| Formula | System | Method | Remark | Core-level F 1s binding energy (from the vacuum level of the adsorbate-free surface, calibrated to one measured line) [eV] |
|---|---|---|---|---|
| hydroxylated monoclinic ZrO2(-111), with 4.5 bridging OH per nm² | F atom (bonded to B) of intact adsorbed BF3, coverage 0.75 per nm² | PBEsol ΔSCF on r2SCAN+rVV10 geometries | its lab check passed, but had no case like this; a bond of the surface opens | 691.27 |
| Si(100)-(2×1) with every dimer capped by one OH and one H, the OH groups aligned on one side of the row | F atom (bonded to Si; one of 2 alike) of intact adsorbed SiF2, adsorbate coverage of 0.85 per nm² | HSE06 ΔSCF on r2SCAN+rVV10 geometries | its lab check passed, but had no case like this; the surface is metastable, as it has a lower form; at best metastable, as a reacted form is lower | 689.74 |
| hydroxylated wurtzite ZnO(0001), with 5.6 bridging OH per nm² | F atom (bonded to Zn of the surface) of intact adsorbed ClF3, coverage 0.92 per nm² | PBEsol ΔSCF on r2SCAN+rVV10 geometries | its lab check passed, but had no case like this; the slab has an unscreened polarization field; partly dissociated, with a bond stretched by over 18%; the slab's own field lowers the top's lines by roughly 0.2 eV against the substrate's; at best metastable, as a reacted form is lower; a bond of the surface opens | 686.99 |
| bare monoclinic HfO2(-111) | F atom (bonded to Si, and to Hf of the surface; F-Si 1.80 Å, F-surface Hf 2.19 Å) of intact adsorbed SiF4, coverage 0.76 per nm² | PBEsol ΔSCF on r2SCAN+rVV10 geometries | its lab check passed, but had no case like this; at best metastable, as a reacted form is lower | 690.80 |
| clean InP(110) slab | F atom (bonded to P of the surface) of reacted SF6 (split into F3S (with no bond to the surface), 2 × F (on In) and F (on P)), adsorbate coverage of 0.68 per nm² | PBEsol ΔSCF on r2SCAN+rVV10 geometries | its lab check passed, but had no case like this; other products may be lower | 690.71 |
| (0001)-oriented α-Al2O3 with its surface hydroxylated to 15.3 bridging OH per nm² | F atom (in HF, which has no bond to the surface; bonded to H; accepting an H bond from O, donating an H bond to O) of reacted atomic F (turned into HF (with H from the slab, with no bond to the surface)), adsorbate coverage of 0.73 per nm² | PBEsol ΔSCF on r2SCAN+rVV10 geometries | its lab check passed, but had no case like this; other products may be lower | 689.35 |
| AlN (0001) face with adsorbed fluorine (F/top-layer Al atomic ratio = 0.75) | F atom (bonded to W, and to Al of the surface; one of 2 alike) of intact adsorbed WF6, adsorbate coverage of 1.00 per nm² | HSE06 ΔSCF on r2SCAN+rVV10 geometries | its lab check passed, but had no case like this; the slab has an unscreened polarization field; the slab's own field lowers the top's lines by roughly 0.55 eV against the substrate's; a bond of the surface opens | 693.36 |